According to HSE06 on r2SCAN geometries, an O atom (bonded to 1 In and 3 Zn; 3.61 Å from the defect) at an O vacancy holding one H (charge -1; as H on metal; the missing O was bonded to 1 Ga and 3 Zn; nearest metals Ga at 1.8 Å, Zn at 2.0 Å, Zn at 2.0 Å, Zn at 2.6 Å and In at 3.3 Å) in amorphous In-Ga-Zn-O (In:Ga:Zn = 1:3:6) (remark: such values missed their lab check; a learned potential made the glass; it may ionize in a larger cell; metals trap two of the electrons, and in HSE06 such forms are almost never as stable as charge +1) has an oxygen-17 quadrupolar coupling C_Q of -2.72 MHz.

According to HSE, the (Si_Al–H_i) defect complex in theta-Al2O3 (charge +1, spin 1/2, on the Al site with 4 O at a mean 1.77 Å, about C1 symmetry, nucleus: O with 1 Si at 1.66 Å and 2 Al at 1.81 to 1.91 Å, 2.47 Å from the atom with the most spin) (remark: this charge is never the stable one) has a Fermi contact hyperfine coupling a_iso of ¹⁷O of -40.3 MHz, a uniaxial hyperfine constant b of the oxygen-17 nucleus (A∥ = a + 2b) of -8.52 MHz, a CQ(¹⁷O) of 4.67 MHz, a η of 0.66, a ∫(ρ↑ − ρ↓) dV over the atom's Voronoi cell of 0.051 electrons and a l = 0 projected spin population in the atom's PAW sphere of 0.005 electrons.

According to B3LYP-D4/C-PCM with 12 explicit outer waters, [Ca(C2H3O2)(OH)(H2O)4] dissolved in water (capped octahedral, singlet, ligand bound by 2 carboxyl O; ligand, in any protonation state: acetate) has an average Ca–O(carboxyl) bond length of 2.513 angstrom, a ⟨r(Ca–OOH)⟩ of 2.324 angstrom, an average Ca–OH₂ bond length of 2.455 angstrom, a nHB donated to outer-shell waters of 8 and a number of hydrogen bonds donated to the solute by outer-shell water molecules of 7.

According to optB88-vdW on rev-vdW-DF2 geometries, an ordered monolayer of the sulfonic acid C18H38O3S (R-SO3H → RSO3* + H*, R = octadecyl, H* on a surface anion) on bare (100)-oriented MgO surface (surface density 3.25 molecules per nm², 2 in each cell) (remark: this kind of calculation missed its lab check; such changes were mostly too negative) has a coating-induced vacuum level shift without band bending of 1.01 eV.

At the HSE level, a Mn_Si center in sinoite (Si2N2O) (charge 0, spin 3/2, about C1 symmetry, nucleus: O with 1 Si at 1.62 Å and 1 Mn at 1.77 Å, 1.77 Å from the atom with the most spin) shows a smallest-magnitude principal value of the ¹⁷O hyperfine tensor of 0.12 MHz, an oxygen-17 hyperfine interaction tensor eigenvalue with the middle absolute value of -3.72 MHz, a ¹⁷O A-tensor eigenvalue of largest magnitude of -15.5 MHz and a core-polarisation term of the isotropic ¹⁷O HFCC of 3.35 MHz.

According to GGA-PBEsol, the band of the torsion of CH3 bonded to N (mixed with the In-N stretch of N bonded to two C and In; skeletal bend at N bonded to two C and In; one mode per cell) at the reacting site after the step SiMe3(NMe2) → SiMe3* + NMe2* on bare InAs(110) surface with no adsorbates (supercell cross-section 1.6 nm²) (remark: the product may have lower forms) has an ω_harm of 287 cm^-1.

At the r²SCAN level, a Rh_W center in tungsten nitride WN (Pm-3m) (remark: not checked against measurements) shows a Rh impurity formation energy, referenced to bulk Rh and bulk W of 2.02 eV.

According to PBEsol ΔSCF on r2SCAN+rVV10 geometries, a Cl atom (in Cl5Si2; bonded to Si; one of 5 alike) of the adsorbed product of the step N-H* + Si2Cl6 → N-Si(SiCl3)Cl2* + HCl (SiCl3 = trichlorosilyl) on (101) face of alpha-cristobalite (SiO2) bearing 4.9 NH2 groups per square nanometer (adsorbate coverage of 0.61 per nm²) (remark: not checked against measurements; one of several forms of this termination; the surface is metastable, as it has a lower form; the product may have lower forms) has a chemical shift ΔEb of the chlorine 2p3/2 binding energy relative to chlorine bonded to silicon in Si2Cl6 vapour of -1.59 eV.